Compound	Symmetry	Case	Functional	Remark	Result
tetragonal SrTiO3	I4/mcm	-	r2SCAN	doubtful	orientationally averaged effective hole mass (harmonic average) 1.425 m0
orthorhombic TaNb2N3 (tantalum niobium nitride)	#38	(010) surface, film 8.9 angstroms in thickness	r2SCAN	-	WF 4.30 eV
cubic CsSnCl3	#221	-	WC	doubtful: it includes the strain energy of another functional's geometry	ΔEf -1.48 eV atom⁻¹
orthorhombic InGaAlSb3 (indium gallium aluminum antimonide)	#44	(010) surface, film 4.4 angstroms in thickness	LDA	-	electron affinity 4.04 eV
trigonal YScGaN3 (yttrium scandium gallium nitride)	#156	neutral Y antisite on the Ga site (Y_Ga), 24-atom supercell	HSE06	-	computed widest gap in the density of states around EF 1.418 eV; computed occupied-unoccupied gap 1.418 eV
trigonal Ge3SSeTe	#156	-	PBEsol	-	average volume per atom 22.4 A^3/atom
trigonal Ga2NAs(11-20)	#156	film 5.4 angstroms in thickness	RPBE	-	electron affinity 4.40 eV
Hf2ZrS6 (hafnium zirconium sulfide)	-	neutral S vacancy (V_S) (next to 2 Hf and 1 Zr) in a sheet, 27-atom supercell	PBE	-	WF 4.97 eV
monoclinic ordered Si0.5Ge2.5N4	#6	neutral N vacancy (V_N) (site 3 of 8), 28-atom supercell	r2SCAN	doubtful	net magnetic moment of the simulation cell (spin only) 0.500 μB; max. atomic spin moment ms 0.089 μB
trigonal ZnSiN2(11-20)	#156	film 10.7 angstroms in thickness	PET-MAD-S 1.6 (machine-learned potential)	-	γ_surf 1.14 J m⁻²
K2NaNb3O9	P3m1	neutral Cu interstitial, 30-atom cell	PBE	-	maximum atomic displacement in the host lattice 0.632 Å
orthorhombic FeCoB (iron cobalt boride)	#69	(110) surface, film 5.3 angstroms in thickness	PBEsol	-	mean NN distance 2.029 Å; z_max − z_min of the slab's atomic positions 4.629 Å; minimum atomic pair distance r_min 1.965 Å